{"compound": "OsCuBr₆", "space_group": "C2/m, #12", "method": "r²SCAN+U+rVV10", "sizes of spin moments (with spin-orbit coupling, Cu) [μB]": 0.46, "sizes of spin moments (with spin-orbit coupling, Os) [μB]": 1.04}
{"compound": "CuCoMnGe₂", "space_group": "Pmma, #51", "method": "r²SCAN", "volume [Å³/atom]": 13.5}
{"compound": "Zr6P2N", "space_group": "C2/m", "method": "r²SCAN", "interband ε2 (0.5 eV)": 61, "interband ε2 (0.75 eV)": 38, "interband ε2 (1 eV)": 26, "interband ε2 (1.25 eV)": 25, "interband ε2 (1.5 eV)": 22, "interband ε2 (2 eV)": 21}
{"compound": "Ga₃CuLa₃Ge₂", "space_group": "P6̄2m, #189", "method": "r²SCAN", "states at the Fermi level [per eV per atom]": 0.47}
{"compound": "PtIrBa₂N", "space_group": "P4/mmm, #123", "method": "r²SCAN+rVV10", "nearest neighbours (Ir–N) [Å]": 1.86, "nearest neighbours (Ba–N) [Å]": 2.84, "nearest neighbours (Ba–Pt) [Å]": 3.40}
{"compound": "Rb4MgPu3O12", "space_group": "Im-3m", "method": "r²SCAN shifted to the HSE06 gap", "refractive index at long wavelengths": 2.33, "electronic permittivity": 5.43, "refractive index at 589 nm": 2.88, "onset of direct absorption at 1 per μm [eV]": 2.27, "computed onset above band gap [eV]": 0.24, "onset of direct absorption at 10 per μm [eV]": 2.29}
{"compound": "Pt₂FeTi", "space_group": "P4/mmm, #123", "method": "r²SCAN", "magnetisation [T]": 0.40, "spin polarisation at Fermi level [%]": -53}
{"compound": "Pt₉Co₂Fe", "space_group": "P4/mmm, #123", "method": "r²SCAN", "resistivity times mean free path along worst axis [×10⁻¹⁶ Ω m²]": 10.2, "spin polarisation of current [%]": 32}
{"compound": "Ga₄Pt₅Sr₂", "space_group": "Fmmm, #69", "method": "r²SCAN", "mean Bader basin volume (Sr) [Å³]": 18.4, "mean Bader basin volume (Pt) [Å³]": 24.0, "mean Bader basin volume (Ga) [Å³]": 14.8}
{"compound": "InAuTi", "space_group": "P6₃/mmc, #194", "method": "r²SCAN", "interband ε2 (3 eV)": 16, "interband ε2 (5 eV)": 13}
{"compound": "InSrKAs₂", "space_group": "C2/m, #12", "method": "r²SCAN+rVV10 shifted to the HSE06 gap", "computed onset above band gap [eV]": 0.10, "onset of direct absorption at 10 per μm [eV]": 2.26, "direct absorption at 589 nm [per μm]": 8.3, "efficiency of an ideal solar cell 0.5 μm thick by direct absorption [%]": 23.3}
{"compound": "BaRhCuSb2", "space_group": "P4/nmm", "method": "r²SCAN", "states at the Fermi level per eV per atom of its element (Ba 5d)": 0.48, "states at the Fermi level per eV per atom of its element (Rh 4d)": 1.22, "states at the Fermi level per eV per atom of its element (Cu 3d)": 0.082, "states at the Fermi level per eV per atom of its element (Sb 5s)": 0.040, "states at the Fermi level per eV per atom of its element (Sb 5p)": 0.43}